r²SCAN predicts that an O atom (bonded to 2 Ga and 1 Zn at 1.81 to 1.96 Å) in non-crystalline Ga-Zn oxide of metal composition Ga:Zn = 2:1 (pristine structure from quench run 3) (remark: such values missed their lab check; a learned potential made the glass) has a quadrupole coupling C_Q of ¹⁷O of 4.87 MHz and a field-gradient asymmetry η of 0.36.

r²SCAN gives the S-C pair (S_Ge–C_Ge) in diamond-cubic germanium (Fd-3m, #227) (at the measured lattice, charge 0, atom: C with 3 Ge at 1.94 Å, part of the defect) a Bader charge of C (ground state) of -1.24 e.

ωB97M-V//ωB97X-D3(BJ) predicts that gaseous As(NH2)(NHtBu) (name: amido(tert-butylamido)arsenic) (remark: not checked against measurements) has an adiabatic ionization energy of 5.89 eV.

r²SCAN predicts that an O atom (bonded to 3 In and 1 Ga at 1.90 to 2.29 Å) in non-crystalline In-Ga oxide of metal composition In:Ga = 1:1 (pristine structure from quench run 7) (remark: such values missed their lab check; a learned potential made the glass) has a quadrupole coupling C_Q of ¹⁷O of 2.02 MHz and a field-gradient asymmetry η of 0.23.

r²SCAN+rVV10 predicts that the reaction Si2Cl6 → SiCl3* + SiCl3* (dissociative adsorption; SiCl3 = trichlorosilyl) on bare m-HfO2(-111) (calculated in a cell of 1.31 square nanometers) has a change in the cell's outward dipole (after the step, with any gaseous product gone, from the surface before the step) of 0.03 e Å.

r²SCAN gives As on the Ga site (As_Ga) in monoclinic gallium(III) oxide (4-coordinate Ga site, mean Ga–O bond length 1.84 Å, spin-only moments 0 μB (charge +2) and 1 μB (charge +1)) (remark: one charge is never the lowest (negative U); the host also self-traps holes; such energies were too low in their lab check) a vertical emission energy if radiative (hole capture at charge +1) of 0.64 eV.

BEEF-vdW on rev-vdW-DF2 geometries predicts that an ordered monolayer of the carboxylic acid C13H26O2 (R-COOH → RCOO* + ½ H2, R = dodecyl) on unmodified RuAl (110) surface (remark: this kind of calculation missed its lab check; r2SCAN+rVV10's magnetism here may be an artefact) has a packing density with the lowest energy per molecule (out of 3.19, 3.99 and 5.32) of 3.99 molecules/nm².

LC-ωPBE-D3(BJ)/SMD//B3LYP-D4 with no outer waters predicts that the aqueous conversion of [Ba(C3H3O4)(H2O)8]⁺ (capped square antiprismatic, singlet, ligand bound by 1 carboxyl O, protonated at carboxyl O) to [Ba(C3H3O4)(H2O)6]⁺ (dodecahedral, singlet, ligand bound by 2 carboxyl O, protonated at carboxyl O) (balanced by liquid water; ligand, in any protonation state: malonate) (remark: not checked against measurements) has a standard Gibbs energy change at 25 °C of -23.1 kJ/mol.

optB86b-vdW on r²SCAN geometries predicts that interstitial Na diffusion in tantalum mononitride (TaN) (P-62m, #189) (remark: not checked against measurements) has a migration barrier (within the (001) plane) of 1.54 eV and a migration barrier (in all three dimensions) of 1.68 eV.

PBEsol on rescaled r²SCAN geometries predicts that F at a vacancy trap on the Si sublattice of zirconium disilicide (ZrSi2) (Cmcm, #63) (symmetry-distinct Si site of lowest energy, 2 F–Zr and 3 F–Si contacts) (remark: not checked against measurements) has a binding energy of interstitial F to the vacancy (positive if they attract, without zero-point energy) of 2.09 eV and a binding energy of interstitial F to the vacancy (positive if they attract, with zero-point energy from r2SCAN) of 2.11 eV.

optB88-vdW//rev-vdW-DF2 predicts that Al(CH3)2Cl(a) → Al(CH3)2(a) + Cl(a) on Al-terminated Al3Ta(110) predosed to a coverage of 17.9 Ta atoms/nm² (1.4 nm² of surface per periodic cell) (remark: the same calculation in rev-vdW-DF2 missed its lab check on clean surfaces' barriers; no saddle was found on the path) has an energy of the proposed path's top relative to the gas-phase reactant of -3.15 eV.

rev-vdW-DF2 gives the decomposition step of surface-bound cyclic C(CH3)CCCHCH(O) to cyclic C(CH2)CCCHCH(O) plus adsorbed H on Ir(100) (remark: this method missed its lab check) an activation barrier from the adsorbed reactant of 0.74 eV.

ωB97M-V/SMD//B3LYP-D4 gives the first transition state in the aqueous cleavage of the Si-O bond of Si(OH)3-OAs(OH)2 (a cluster model of arsenic-doped oxide) by H2PO4⁻ (3 further explicit waters, etchant at 1 mol/L, associative path; at this point: Si-O forms) a Si-O Wiberg bond order (bond to the leaving group) of 0.66, an intrinsic atomic orbital charge on the central Si of 1.86 e, an intrinsic atomic orbital charge on the leaving O of -0.94 e and a Si-O Wiberg bond order (forming bond) of 0.31.

HSE06 gives C in place of Si close to the boundary between the Al2O3 film and the 4H-SiC(0001) substrate (3.4 Å into the 4H-SiC from interface 1, the Si face, (0001), of 4H-SiC against Al2O3, at a site bonded to 4 C, Fermi level at the VBM of 4H-SiC, against graphite and Si) (remark: one site in one model; not checked against measurements) a formation energy (charge +1) of 4.26 eV, a formation energy (charge 0) of 3.94 eV, a formation energy (charge -1) of 7.58 eV and a formation energy (charge -2) of 10.73 eV.

HSE06 (relaxed in HSE06) predicts that H_i defect in amorphous In-Al-Zn oxide, cation ratio In:Al:Zn = 3:1:2 (EF − E_CBM = 0, Δμ = 0 with respect to ½H2) (remark: a learned potential made the glass; not checked against measurements) has a standard deviation over samples of the formation energy at the most stable site (charge +1) of 0.14 eV and a standard deviation over samples of the formation energy at the most stable site (charge -1, counting only the hydride at -1) of 0.09 eV.

PBEsol on HSE06 geometries predicts that the vacancy-Mg pair (V_P–Mg_In) in ZB indium(III) phosphide (charge +1, spin 1/2, about C3v symmetry, nucleus: P with 4 In at 2.55 to 2.56 Å, 6.31 Å from the atom with the most spin, mean of 6 alike) (remark: this charge is never the stable one) has a net spin on the atom (in its Voronoi cell) of 0.005 electrons.

r²SCAN+rVV10 gives ZB AlN containing 4.17% iron (cation basis) (fully relaxed Al46Fe2N48 supercell, one special quasi-random structure) a volume per cation site of 20.89 Å³ and a net spin moment of the cell (from a start with parallel spins) of 10 μB.

transition-state theory on rev-vdW-DF2//r²SCAN+rVV10 predicts that the reaction O-AlMe(OiPr)* + NH3 → O-AlMe(NH2)* + iPrOH (co-reactant's ligand exchange; following O-H* + AlMe2(OiPr) → O-AlMe(OiPr)* + CH4; the grafted Al is bonded to one O and one OH of the surface) on (101) face of α-cristobalite (SiO2) bearing 4.9 single silanols (≡Si–OH) per square nanometre (calculated in a cell of 1.63 square nanometers) (remark: r2SCAN+rVV10 missed its lab check on barriers) has a log10 of the rate constant of crossing the barrier in s⁻¹ (from the adsorbed state, 300 °C) of 7.2 and a log10 of the rate constant of crossing the barrier in s⁻¹ (from the adsorbed state, 400 °C) of 7.9.

r²SCAN predicts that the H-vacancy pair (H_i–V_As) in zinc blende gallium(III) arsenide (spin magnetic moments of 1 and 0 μB in charge states -1 and -2, respectively) (remark: one charge is never the lowest (negative U); the same atoms are lower as another defect; from an extrapolated curve; such values missed their lab check) has a relaxation energy (charge -1, from the geometry of charge -2) of 0.37 eV.

r²SCAN gives a Ga atom (bonded to 4 O; 3.13 Å from the defect) at an O vacancy with one H 2.9 Å away (charge -1; as H on metal; the missing O was bonded to 1 In, 1 Ga and 2 Zn; the metals nearest to the vacant site are Ga at 1.7 Å, In at 1.9 Å, Zn at 2.2 Å, Zn at 2.3 Å and In at 3.6 Å) in a-InGaZnO (In:Ga:Zn = 3:2:1) (remark: not checked against measurements; a learned potential made the glass; it may ionize in a larger cell; metals trap two of the electrons, and in HSE06 such forms are almost never as stable as charge +1; without the cell's charged background, about 0.2 eV higher per unit of positive charge; with the core hole its sign may differ) an initial-state Ga 1s binding-energy shift (relative to its element's mean in the defect-free film) of 0.02 eV and an initial-state Ga 1s binding-energy shift (relative to the same atom without the defect) of 0.05 eV.

ωB97M-V/C-PCM//B3LYP-D4 predicts that the splitting of Ge(SiH3)3-SiH3 (model cluster for SiGe) at its Ge–Si bond by the HF2⁻ anion together with the NH4⁺ cation in aqueous medium (microsolvated by 3 additional H2O, c(preassociated etchant) = 1 mol/L, direct path without an adduct) (remark: this method missed its lab check; ωB97M-V's barriers for Ge and SiGe are far above those from measured etch rates) has a Gibbs energy barrier at 25 °C (largest rise from the reactants or any minimum reached first) of 191.5 kJ/mol and a log10 of the Eyring rate per bond in s⁻¹ (25 °C, 1 mol/L of preassociated etchant) of -20.8.

harmonic transition-state theory on rev-vdW-DF2 predicts that the reaction Ni(CH2CHCH2)2* → Ni(CH2CHCH2)* + CH2CHCH2* on Ni-terminated δ-Ni2Si(100) (axes b < a < c) precovered with 5.7 Cl per nm² (1.05 nm² cell) (remark: this method missed its lab check on clean surfaces' barriers; the saddle has no imaginary mode on a rigid slab; close to its periodic image, so may depend on the cell's size; may be too fast, as any rise to the separated fragments isn't counted) has a log10 of the forward rate constant in s⁻¹ (200 °C) of 7.5, a log10 of the forward rate constant in s⁻¹ (300 °C) of 8.4, a log10 of the forward rate constant in s⁻¹ (400 °C) of 9.1 and a log10 of the reaction probability per collision from the gas (300 °C, if the layer doesn't block it) of 0.0.

r²SCAN gives interstitial Sb (Sb_i) in boron nitride (BN) (F-43m, #216) (in the energetically most favorable arrangement on its migration route) (remark: a rival form or path lies close; not checked against measurements) a relaxation volume (charge -1, Fermi level at the valence band top) of 29.8 Å³ and a relaxation volume (charge -1, Fermi level at the conduction band bottom) of 29.3 Å³.

r²SCAN+rVV10 gives an orthorhombic (Pca2_1) ZrO2(001) ferroelectric capacitor with W(110) electrodes at zero bias (8 cation planes thick, bcc W strained to fit the film, abrupt single-domain model, polarization counted from cubic fluorite, with 1/2 O added and 1/2 H added for each outermost cation at its top interface, polarized away from the top interface, at the interface that the polarization points toward) (remark: not checked against measurements) an areal density of contacts from the film's O to the electrode's W of 8.8 per nm², a shortest length of contacts from the film's O to the electrode's W of 2.01 Å, a mean length of contacts from the film's O to the electrode's W of 2.08 Å, an areal density of contacts from the film's Zr to the electrode's W of 28.8 per nm², a shortest length of contacts from the film's Zr to the electrode's W of 2.83 Å and a mean length of contacts from the film's Zr to the electrode's W of 3.25 Å.

a mean-field microkinetic model on RPBE//rev-vdW-DF2 (worse than guessing on published processes) gives thermal ALD of Rh on Rh(111) from Rh(EtCp)(CO)2, then H2O (doses: 10 Pa for 2 s then 100 Pa for 10 s, with 5 s purges) (remark: this model missed its lab check; the model has no sink for the precursor's carbon, so any that stays limits growth; unlimited, CVD-like growth from an endless supply of gas, with solid C favoured) a net Rh growth per cycle (300 °C) of 200 atoms/nm² and a net Rh growth per cycle (400 °C) of 280 atoms/nm².

r²SCAN+rVV10 predicts that layered hexagonal Al0.75Sc0.25N, held flat, with Zr substituted on 6.25% of cation sites and 2.08% of cation sites left vacant for charge compensation (epitaxially strained to the (0001) plane of the wurtzite phase at -2% biaxial strain, single Al32Sc12Zr3N48 SQS) has an effective coordination number of Al of 3.3, a mean bond length of Al of 1.815 Å, an effective coordination number of Sc of 4.1, a mean bond length of Sc of 2.021 Å, an effective coordination number of Zr of 4.3 and a mean bond length of Zr of 2.029 Å.

r²SCAN+rVV10 predicts that a neutral As atom on C's site in H/diamond(001)-(2×1) (cell cross-section 1.01 nm² parallel to the surface) (remark: this method missed its lab check; a carrier lies partly on the slab's underside; includes a rearrangement of the surface; its electronic state is in doubt; may include the trapping of the dopant's carrier) has a segregation energy from the ninth atomic layer to the top atomic layer (negative if favourable) of -5.70 eV, a segregation energy from the ninth atomic layer to the second atomic layer (negative if favourable) of -4.41 eV and a segregation energy from the ninth atomic layer to the top atomic layer, with that site's H gone to the gas as ½ H2 (negative if favourable) of -7.83 eV.

r²SCAN predicts that a freestanding NW (wire axis ∥ [110], D = 0.94 nm) of titanium trialuminide (Al3Ti) (I4/mmm, #139) (D022, Al18Ti6 per repeat unit, i.e. 24 atoms) (remark: magnetic here, unlike the bulk, perhaps spuriously; another spin state competes) has a largest atomic magnetic moment of 1.20 μB, a lowest atomic magnetic moment (negative if opposed to the largest) of -0.01 μB and a net sum of the atomic magnetic moments (per 24-atom cell) of 5.03 μB.

RPBE//rev-vdW-DF2 gives the reaction Ru(C6H6)(chd)* → Ru(cyclo[CH2CHCHCHCHCH])(C6H6)* + H* on Ru(10-15) precovered with 5.9 CO per nm² (1.69 nm² cell, chd: 1,3-cyclohexadiene) (remark: the clean surface's value is doubtful) an energy of the transition state less that on the clean surface, both relative to the gas of 1.33 eV.

LAK on r²SCAN geometries predicts that an O atom (of a hydroxyl; neighbours In at 2.24 Å (which has 6 O), In at 2.37 Å (6 O), In at 2.46 Å (6 O); H at 0.971 Å; 0.97 Å from the defect) at interstitial H (charge +1; as a hydroxyl; nearest metals In at 2.7 Å, Zn at 2.7 Å, In at 2.8 Å, In at 2.9 Å and In at 3.2 Å) in non-crystalline In-Zn oxide of metal composition In:Zn = 5:1 (remark: such values missed their lab check; a learned potential made the glass; includes a lasting rearrangement of the glass) has a quadrupole coupling C_Q of ¹⁷O of -7.07 MHz and a field-gradient asymmetry η of 0.29.

r²SCAN predicts that Hf diffusion via vacancies in titanium mononitride (TiN) (Fm-3m, #225) (Ti sublattice, paired with V_Ti, rich limits at the elemental references or the onset of spontaneous vacancy formation, other compounds not considered) (remark: this method missed its lab check; diffusion in real samples may be far faster) has an activation energy of diffusion with equilibrium vacancies (Ti-rich) of 6.78 eV and an activation energy of diffusion with equilibrium vacancies (N-rich) of 4.57 eV.

ωB97X-D3(BJ) gives the gas-phase oxidative addition Mo(C6H6)(CO)2 + SiH2Cl2 → MoH(SiHCl2)(C6H6)(CO)2 a Hirshfeld charge on the Mo in the first reactant of 0.32 e, a Si-H distance (reacting bond in the second reactant) of 1.47 Å, a Si-H Mayer bond order (reacting bond in the second reactant) of 0.94 and a Hirshfeld charge on the Si in the second reactant of 0.35 e.